{"compound": "TiO2 (brookite, 4 Hf in place of Ti per 8 f.u. cell)", "system": "one special quasirandom structure, stress-free", "method": "r2SCAN+rVV10", "remark": "this method missed its lab check; these methods wrongly put other TiO2 phases below rutile; the brookite cell's phonons weren't tested", "ΔE_tot w.r.t. the rutile-type phase [meV per formula unit]": -17.6}
{"compound": "magnesium- and fluorine-doped TiO2 of the α-PbO2 type (1 Mg in place of titanium and 2 F in place of oxygen in 8 formula units)", "system": "minimum-energy configuration among those examined, at zero applied stress", "method": "HSE06 on r2SCAN+rVV10 geometries", "remark": "the same calculation in r2SCAN+rVV10 missed its lab check; these methods wrongly put other TiO2 phases below rutile; the α-PbO2-type cell's phonons weren't tested", "ΔE_tot w.r.t. the rutile-type phase [meV per formula unit]": 20.4}